First-principles data

ScGa2 [Fd-3m] by DFT-PBEsol => density 6.034 g/cm³, mean distance to the nearest neighbour 2.769 Å, lattice constant a 7.405 Å, mean distance from Ga to its 6 nearest neighbours 2.618 Å
NaLiTa2O6 [R3] by DFT-PBE => density 6.496 g/cm³, mean distance to the nearest neighbour 1.998 Å, lattice constant a 5.332 Å, lattice constant c 15.20 Å, mean distance from Ta to its 3 nearest neighbours 1.930 Å
Cd3HgTe4 [P-43m] by DFT-PBEsol => density 6.397 g/cm³, mean distance to the nearest neighbour 2.804 Å, lattice constant a 6.480 Å, mean distance from Cd to its 4 nearest neighbours 2.802 Å, mean distance from Hg to its 4 nearest neighbours 2.819 Å
Rb2SnBr3Cl3 [Fmm2] by DFT-PBE => density 3.401 g/cm³, mean distance to the nearest neighbour 2.826 Å, lattice constant a 10.70 Å, lattice constant b 10.76 Å, lattice constant c 10.78 Å, mean distance from Cl to its nearest neighbour 2.483 Å
beta-Pt2Si by DFT-PBE => density 15.57 g/cm³, mean distance to the nearest neighbour 2.431 Å, lattice constant a 6.530 Å, lattice constant c 3.623 Å, mean distance from Si to its 9 nearest neighbours 2.587 Å [experiment: density 16.271 g/cm³ (β, Fe2P type, X-ray density), a = 6.525, c = 3.603 Å (C22)]
SnSe2 [Fd-3m] by DFT-PBE => density 5.431 g/cm³, mean distance to the nearest neighbour 2.752 Å, lattice constant a 11.06 Å, mean distance from Se to its 3 nearest neighbours 2.752 Å [experiment: SnSe2 (trigonal, P-3m1): density 6.01 g/cm³]
NaLiNb2O6 [R3] by DFT-PBE => density 4.402 g/cm³, mean distance to the nearest neighbour 1.960 Å, lattice constant a 5.393 Å, lattice constant c 14.00 Å, mean distance from Nb to its 6 nearest neighbours 2.020 Å
Mg2Zn2Si4P5N3 [P1] by DFT-PBE => density 3.134 g/cm³, mean distance to the nearest neighbour 2.014 Å, lattice constant a 5.643 Å, lattice constant b 6.247 Å, lattice constant c 7.344 Å, mean distance from N to its 2 nearest neighbours 1.788 Å
Na2PtAs2 [Cmcm] by DFT-PBE => density 5.660 g/cm³, mean distance to the nearest neighbour 2.751 Å, lattice constant a 5.944 Å, lattice constant b 13.80 Å, lattice constant c 5.593 Å, mean distance from Pt to its 4 nearest neighbours 2.540 Å
AlIn [P4/mmm] by DFT-PBEsol => density 5.552 g/cm³, mean distance to the nearest neighbour 3.017 Å, mean distance from In to its 12 nearest neighbours 3.112 Å, mean distance from Al to its 12 nearest neighbours 3.112 Å
TlAg3Se2 [C2/m] by DFT-r2SCAN => density 7.929 g/cm³, mean distance to the nearest neighbour 2.749 Å, lattice constant a 16.49 Å, lattice constant b 4.330 Å, lattice constant c 8.865 Å, β of the conventional cell 114.8 °
Zn3PbSn2As5P [I2_12_12_1] by DFT-PBE => density 5.523 g/cm³, mean distance to the nearest neighbour 2.507 Å, lattice constant a 5.967 Å, lattice constant b 5.968 Å, lattice constant c 35.33 Å, mean distance from P to its 4 nearest neighbours 2.497 Å